Crystal, Space group, Method, Volume per atom [Å^3/atom]
chalcopyrite CdSnP2, I-42d, PET-OMat-S (machine-learned potential), 26